Calculated properties

r²SCAN+rVV10//rev-vdW-DF2 run on CH3NCH2/W(110) adsorption system (remark: the same calculation in rev-vdW-DF2 missed its lab check) finished: ΔE_ads (negative for stable adsorption) = -3.19 eV, formation energy relative to CH4(g), NH3(g) and H2(g) = 0.30 eV
B2GP-PLYP-D3(BJ)//ωB97X-D3(BJ) run on the gas-phase dissociative electron attachment e⁻ + RuCpH(CO) → RuH(CO)⁻ + Cp (remark: not checked against measurements; a ground state's spin is unsure; spin-contaminated) finished: thermochemical reaction threshold ΔE(0 K) = 2.99 eV
scalar-relativistic r²SCAN run on an isolated pair of neutral F and Cr atoms, lowest electronic state found, classical scattering by the repulsive part of the potential, Cr striking F at rest, by laboratory energy (remark: not checked against measurements) finished: nuclear stopping power per unit atomic number density at 374 eV = 320 eV Å², nuclear stopping power per unit atomic number density at 1121 eV = 545 eV Å², nuclear stopping power per unit atomic number density at 3737 eV = 905 eV Å², nuclear stopping power per unit atomic number density at 11211 eV = 1170 eV Å²
HSE06 on r²SCAN+rVV10 geometries run on (111)-cut slab of cubic ZrO2 (P-43m) with 3 cationic layers and vacuum on both sides, bare, held to its symmetry (remark: not checked against measurements) finished: relative energy of the parent bulk polymorph, referenced to bulk monoclinic P21/c = 124.0 meV per cation
RPBE on r²SCAN geometries run on Rh (Fm-3m), Li_Rh (remark: not checked against measurements) finished: solution energy of Li relative to bulk Li = -0.17 eV
rev-vdW-DF2 run on N_Rh in RhSi(011) (structure type MnP, Si termination, depth 0.8 Å), axes b < a < c, N relaxes off the site finished: height of N relative to the top atomic plane of the clean surface = 0.69 Å, N displacement from the ideal lattice site = 1.78 Å, shortest N–Si distance = 1.70 Å, AIM atomic charge q_N = -1.83 e, largest atomic displacement in the host lattice = 0.78 Å
ωB97M-V//ωB97X-D3(BJ) run on bond cleavage in isolated BiCl⁻ to give Bi + Cl⁻ (remark: not checked against measurements) finished: ΔE_diss(0 K) = 1.27 eV
GGA-PBEsol run on wurtzite Al0.67Sc0.33N doped with 16.7% B on the cation sites, (0001) film at 0% biaxial strain, one quasi-random Al24Sc16B8N48 cell, single domain (remark: not checked against measurements) finished: elastic tensor component C11 = 277 GPa, elastic tensor component C12 = 149 GPa, elastic tensor component C13 = 125 GPa, elastic tensor component C33 = 183 GPa, elastic tensor component C44 = 92 GPa
DD-PBE0 on HSE06 geometries run on 4H-SiC (P63mc), Al on Si's site next to interstitial C, 4H polytype, charge 0, spin 1/2, on the quasi-cubic site of Si, about Cs symmetry, nucleus: Si with 5 C at 1.84 to 1.98 Å, 1.98 Å from the atom with the most spin finished: Voronoi atomic spin population ρ = 0.047 electrons
a collision-limit estimate on ωB97M-V//PBE0-D3(BJ) with Lindemann falloff run on gas-phase reaction Al(CH3CH(CH2)CH3)2(hfac) → Al(CH3CH(CH2)CH3)2 + hfac, hfac: hexafluoroacetylacetonate (remark: not checked against measurements) finished: log10 of the upper-bound first-order rate constant (s⁻¹) at 300 °C under 100 Pa of N2 = -32.2
HSE06 on r²SCAN geometries run on hexagonal SiC (4H, P6₃mc) containing 7.6×10²⁰ N atoms/cm³ in place of 1.56% of the C atoms, periodic array of neutral dopants, site beside 4 Si (quasi-cubic), at the undoped r2SCAN lattice, site symmetry 3m, no spin-orbit coupling (remark: not checked against measurements; another form is close in energy, and other methods may prefer it) finished: change in energy on doping of the lowest level arising from the conduction band edge splitting = -0.294 eV, spectral weight of the lowest level of the split conduction band edge = 28 %, dopant-induced shift of the second-lowest CBM sublevel = -0.019 eV, spectral weight of the first excited sublevel of the split conduction band minimum (CBM) = 66 %
transition-state theory on r²SCAN+rVV10 run on amorphous Ta2O5 with 4.7 OH/nm², reaction [C6H6N]* + Ru(tmm)(CO)3 → [C6H6N]Ru(tmm)(CO)2* + CO (Ru(tmm)(CO)3 = tricarbonyl(trimethylenemethane)ruthenium) at a full inhibitor layer of aniline (bound by aniline + OH* → C6H6N* + H2O; 3.9 per nm²), 1.27 nm² cell, gas at 10 Pa (remark: not checked against measurements; one patch of a glass that a learned potential made; the slab has a lower form; with estimated vibrations) finished: Arrhenius activation energy of the reaction from the adsorbed state at 250 °C = 2.45 eV, log10(A / s⁻¹) for the reaction from the adsorbed state at 250 °C = 12.8, log10 of the first-order rate constant for reaction of the adsorbed species, in s⁻¹, at 250 °C = -10.8, log10 of the rate constant of the reverse reaction in s⁻¹ at 250 °C = 12.7, log10 γ (γ = reaction probability per collision) at 250 °C = -24.0
r²SCAN run on RhAl (Pm-3m), unsupported (110) film with a thickness of 1.05 nm, made, 5 atomic layers, with 8 H atoms/nm² adsorbed in an ordered layer on the top face (remark: this method missed its lab check on elements' work functions) finished: WF (avg. of top and bottom faces) = 4.89 eV
ωB97M-V//ωB97X-D3(BJ) run on unimolecular decomposition GaClI⁻ → Cl + GaI⁻ in vacuum (remark: not checked against measurements) finished: ΔE_diss(0 K) = 4.85 eV
r²SCAN run on InAs (F-43m), Al_In at the (111) CTB, a rotation twin, charge 0 (remark: not checked against measurements) finished: ΔE_seg (site adjacent to the fault plane, nearest position, negative = segregation favored) = 0.014 eV, ΔE_seg (most favorable site near the fault, negative = segregation favored) = -0.004 eV, change in fault energy per 1% of sites, estimated for a dilute random solid solution = 0.0 mJ/m²
one-shot HSE06 on r²SCAN+rVV10 orbitals and geometries run on unsupported 6-cation-layer Hf0.5Zr0.5O2 (001) slab cleaved from the monoclinic P21/c phase, Hf and Zr in alternate planes, with 2 × (O added as a peroxide) on each face per 27 Å² cell (remark: this method missed its lab check; the k-mesh can miss a band edge) finished: ionisation potential from the bulk valence band maximum at the higher-vacuum-level face = 9.58 eV, bulk-based ionization potential (IP) of the surface with lower E_vac = 9.54 eV
ωB97M-V//ωB97X-D3(BJ) run on gaseous CoEt(CO)3, name: tricarbonyl(ethyl)cobalt (remark: not checked against measurements) finished: vertical photodetachment energy of the anion in its rearranged form = 2.30 eV
HSE06 on r²SCAN geometries run on amorphous In-Ga oxide (In:Ga = 1:2), In atom (bonded to 6 O; to 5 O without the defect; 2.66 Å from the defect) at interstitial H (charge +1; as a hydroxyl; nearest metals Ga at 2.5 Å, Ga at 2.6 Å, In at 2.7 Å, Ga at 2.7 Å and In at 2.9 Å) (remark: such values missed their lab check, which had only other elements; a learned potential made the glass; includes a lasting rearrangement of the glass) finished: C_Q (e²qQ/h) of ¹¹⁵In = 270 MHz
r²SCAN + a Boltzmann size-effect model run on ScGe (Cmcm), (100) top surface, current in that plane and perpendicular to [001], single crystal with fully diffuse surfaces (remark: not checked against measurements; its bulk resistivity comes from a calculation that missed its lab check) finished: thin-film resistivity at 295 K and 5 nm thickness = 49.2 uOhm cm, thin-film resistivity at 295 K and 10 nm thickness = 41.4 uOhm cm, thin-film resistivity at 295 K and 20 nm thickness = 37.3 uOhm cm
transition-state theory with Eckart tunneling on ωB97M-V//ωB97X-D3(BJ) run on gas-phase reaction Al(CH3)3 + Si(OH)2(OSiH3)2 → Al(OSi(OH)(OSiH3)2)(CH3)2 + CH4, second reactant: a molecular model of a geminal silanol; surface modeled: silica (remark: not checked against measurements; overstated, as the saddle lies below the reactants) finished: log10 of the fraction of collisions leading to reaction at 100 °C (high-pressure limit) = -2.6, log10 of the fraction of collisions leading to reaction at 200 °C (high-pressure limit) = -3.4, log10 of the fraction of collisions leading to reaction at 300 °C (high-pressure limit) = -3.8, log10 of the fraction of collisions leading to reaction at 400 °C (high-pressure limit) = -4.1
r²SCAN+rVV10 run on isolated Ag atom on suspended single-layer h-BN containing a hexavacancy (one hexagonal ring removed), where it lands finished: Bader effective charge of Ag, positive for electron loss = 0.34 e, Hirshfeld spin moment of Ag = 0.30 μB, total magnetic moment = 1 μB, shortest Ag–B distance d_min = 2.17 Å
CCSD(T)//ωB97X-D3(BJ) run on gas-phase electron-impact dissociative ionization GaF(OH)2 + e⁻ → OH⁺ + GaF(OH) + 2e⁻ (remark: not checked against measurements) finished: thermochemical reaction threshold ΔE(0 K) = 17.33 eV
r²SCAN with semicore states run on amorphous phase of In-Ga-Zn-O with 1:1:4 cation stoichiometry, O atom (bonded to 1 In and 2 Zn at 1.86 to 1.97 Å), defect-free, quenched sample 1 (remark: such values missed their lab check; a learned potential made the glass) finished: nuclear quadrupole coupling constant C_Q of ¹⁷O = 4.42 MHz
scalar-relativistic r²SCAN run on an isolated pair of neutral Fe and Ag atoms, lowest electronic state found, positive if the Ag end is positive finished: electric dipole moment at an internuclear distance of 0.7 Å = 0.38 D, electric dipole moment at an internuclear distance of 0.8 Å = 0.56 D, electric dipole moment at an internuclear distance of 0.9 Å = 0.77 D, electric dipole moment at an internuclear distance of 1 Å = 1.12 D, electric dipole moment at an internuclear distance of 1.1 Å = 1.56 D, electric dipole moment at an internuclear distance of 1.2 Å = 0.48 D